Calculated properties

Ag$_{3}$Na$_{2}$KP$_{2}$ [R$\bar{3}$m] (temperature: 300) was studied in Boltzmann equation in PET-MAD (on a structure that the potential relaxed and DFT didn't), where its directionally averaged lattice contribution to the thermal conductivity at 300 K (MLFF + BTE) equals 0.90 W m⁻¹ K⁻¹, its largest principal value of the lattice thermal conductivity tensor at 300 K (machine learning interatomic potential, phonon BTE) equals 0.90 W m⁻¹ K⁻¹, its smallest principal value of the MLIP-based BTE lattice thermal conductivity tensor at 300 K equals 0.80 W m⁻¹ K⁻¹, its lattice thermal conductivity anisotropy ratio κ$_{max}$/κ$_{min}$ at 300 K (BTE, machine-learned potential) equals 1.21, its MLIP-BTE average κ$_{lat}$ at 300 K with no isotope scattering equals 0.90 W m⁻¹ K⁻¹ and its mean ratio of phonon linewidth to phonon frequency at 300 K from the Boltzmann equation with MLIP force constants equals 4.9 %. Rh$_{3}$W [P6$_{3}$/mmc] was studied in phonons alone in r2SCAN, at 300 K, where its electron MFP at 300 K from r²SCAN equals 6.6 nm.